{"formula": "sulfur at the Σ11 [1-10](332) symmetrical tilt grain boundary in body-centered cubic molybdenum", "case": "interstitial impurity, 1.07 impurity atoms per nm²", "xc": "PBEsol + Landauer transport", "remark": "the same calculation in r2SCAN missed its lab check on pure metals' clean boundaries; may not be converged", "specific resistance added to the clean boundary's [fΩ m²]": -0.011, "specific resistance [fΩ m²]": 0.874, "mean electron reflection probability [%]": 52.2, "Landauer conductance per area [×10¹⁵ S/m²]": 0.5966}